Calculated properties

With the study of adsorption in HSE06+D4 (starting from r2SCAN+rVV10's structures), we obtain for the Cs₃P₂I₉(0001) surface (P-3m1, no. 164) a CO adsorption energy (HSE06+D4) of -0.16 eV.